[r2SCAN with spin–orbit coupling] FeNi₂Au (Pmmm): anisotropy constant K = 0.57 MJ/m³, magnetocrystalline energy = 0.061 meV per magnetic atom, anisotropy field = 1.4 T, magnetic hardness parameter κ = 0.82, BH_max limit = 214 kJ/m³
[r2SCAN with HSE06 band edges] YSc3O6 (Ia-3), Mn on Sc's site, in the growth that favours it most (remark: further charges may be stable): defect formation energy at the valence band maximum (q = +1) = -1.31 eV, defect formation energy at the valence band maximum (q = 0) = 0.88 eV
[r2SCAN meta-GGA] MgIn₈Sn₂ (P4/mmm): formation energy relative to the convex hull = 109 meV per atom
[r2SCAN with spin–orbit coupling] ordered Sb₂Se₀.₇₅S₂.₂₅ (P1̄) (remark: The undoped crystal's own electrons and holes change the coefficient by 10 μV/K or more up to 10¹⁸ per cm³ at 900 K, and the second set's often at heavier doping and lower temperature too. Those values hang on the gap, and on giving electrons and holes the same relaxation time. r2SCAN usually makes a gap too narrow. In the DFT code and without spin-orbit coupling, HSE06 gives these bands a gap of 1.68 eV): Seebeck coeff. (intrinsic, 2nd most conductive direction, 600 K) = 12 μV/K, zero-doping Seebeck coefficient at 600 K in the third most conductive principal direction = 32 μV/K
[r2SCAN with spin–orbit coupling] NiRhZn (P-3m1): μ_orb of Rh (spins ∥ c) = 0.014 μB, orbital contribution to the Rh magnetic moment with spins oriented along the a axis = 0.026 μB
[HSE06 with spin–orbit coupling] Cu3VTeS3 (R3m), electrons: Seebeck coefficient S at T = 600 K and doping concentration 1e+18 cm⁻³ = -791 μV/K, Seebeck coefficient S at T = 600 K and doping concentration 1e+19 cm⁻³ = -593 μV/K, Seebeck coefficient S at T = 600 K and doping concentration 1e+20 cm⁻³ = -395 μV/K, Seebeck coefficient S at T = 600 K and doping concentration 1e+21 cm⁻³ = -203 μV/K
[r2SCAN with HSE06 band edges] La₂WO₆ (Pmn2₁), W-on-La antisite defect, 4b site (0.16, 0.01, 0.51) (remark: further charges may be stable): (3+/2+) thermodynamic transition level below the conduction band edge = 1.03 eV, (2+/+) thermodynamic transition level below the conduction band edge = 0.64 eV
[r2SCAN meta-GGA] Ca₅Sn₂As (I4/mcm): theoretical smallest direct gap = 0.56 eV, theoretical band gap with SOC = 0.45 eV
[HSE06 hybrid DFT] YSc2In3Se6 (C2/m), Sn on In's site, site 2d at 0 0.5 0.5 (remark: further charges may be stable): (+/−) thermodynamic transition level above the valence band edge = 0.28 eV, (+/−) thermodynamic transition level below the conduction band edge = 0.45 eV, (−/2−) thermodynamic transition level above the valence band edge = 0.32 eV, (−/2−) thermodynamic transition level below the conduction band edge = 0.41 eV, (2−/3−) thermodynamic transition level above the valence band edge = 0.38 eV, (2−/3−) thermodynamic transition level below the conduction band edge = 0.35 eV
[r2SCAN+rVV10] Ba₃Cu (Cmcm): DOS at EF = 0.57 per eV per atom, bare electronic specific heat coefficient γ = 5.36 mJ/(mol K²)
[r2SCAN+U] Bi₂NiInO₆ (Pc): one-dimensional rms displacement of Bi atoms at 0 K = 0.031 Å, one-dimensional rms displacement of Ni atoms at 0 K = 0.040 Å, one-dimensional rms displacement of In atoms at 0 K = 0.033 Å, one-dimensional rms displacement of O atoms at 0 K = 0.059 Å
[r2SCAN meta-GGA] PdPt₂B (Cmcm): lowest volume plasmon energy Ep = 20.17 eV
[r2SCAN meta-GGA] La₃Ir₃Sb₄ (I4̄3d): unsigned quadrupole coupling constant (QCC) of Ir = 117 MHz, frequency of the uppermost Ir NQR line = 58.7 MHz
[r2SCAN+rVV10 shifted to the HSE06 gap] In₂ZrI₆ (R3̄): absorption coefficient at 589 nm from direct transitions = 8.9 per μm
[r2SCAN+U] Cr(SO4)F (C2/c): root mean square displacement (RMSD) of Cr along the crystallographic a axis at 298 K = 0.062 Å, Cr rms displacement from equilibrium along b, ⟨u_b²⟩^(1/2), at 298 K = 0.073 Å, √⟨u_c²⟩ of Cr at 298 K = 0.062 Å, root mean square displacement (RMSD) of S along the crystallographic a axis at 298 K = 0.063 Å, S rms displacement from equilibrium along b, ⟨u_b²⟩^(1/2), at 298 K = 0.067 Å, √⟨u_c²⟩ of S at 298 K = 0.064 Å
[r2SCAN meta-GGA] Sr2Cu2CoO2S2 (I4/mmm), neutral Cu vacancy, Cu-rich: formation energy of the unrelaxed defect = 0.20 eV
[r2SCANh] spinel ZnFe₂O₄ (Fd3̄m): theoretical smallest direct gap = 2.28 eV; vs experiment: smallest direct gap 2.3 eV (spinel, optical)
[r2SCAN with spin–orbit coupling] Ba₂Ca₂P₂O (I4/mmm), hole-type charge carriers (remark: The undoped crystal's own electrons and holes change the coefficient by 10 μV/K or more up to 10¹⁸ per cm³ at 900 K, and the second set's often at heavier doping and lower temperature too. Those values hang on the gap, and on giving electrons and holes the same relaxation time. r2SCAN usually makes a gap too narrow. HSE06 gives these bands a gap of 1.09 eV): maximum S²σ/τ at 600 K = 17 ×10¹⁰ W/(m K² s)
[r2SCAN+rVV10] AuSiF₆ (P1̄), T = 300 K: median phonon scattering time for heat-carrying modes in the direction of poorest heat conduction = 7.3 ps
[r2SCAN+U] Sr₃Cr₂O₇ (Cmce): minimum chromium–oxygen bond distance d_min = 1.88 Å, minimum strontium–oxygen bond distance d_min = 2.51 Å
[HSE06 hybrid DFT] 1T-HfSe2 (P-3m1), Sm on Hf's site (remark: 4f levels left out): (0/−) thermodynamic transition level above the valence band edge = 0.01 eV, (0/−) thermodynamic transition level below the conduction band edge = 1.17 eV
[HSE06 with spin–orbit coupling] Na₂S₂O₈ (P1̄), hole-type charge carriers (remark: The holes are so heavy that they may hop rather than move in bands, which the calculation assumes): maximum S²σ/τ at 300 K = 8.1 ×10¹⁰ W/(m K² s), maximum S²σ/τ at 600 K = 8.7 ×10¹⁰ W/(m K² s), maximum S²σ/τ at 900 K = 8.2 ×10¹⁰ W/(m K² s)
[r2SCAN with spin–orbit coupling] NbVO4 (P21/c): anisotropy constant K = 0.11 MJ/m³, magnetocrystalline energy = 0.047 meV per magnetic atom
[r2SCAN+U+rVV10 shifted to the HSE06 gap] C₁₂H₁₄MnN₄O₁₄ (P1̄): refractive index at a wavelength of 589 nm = 1.58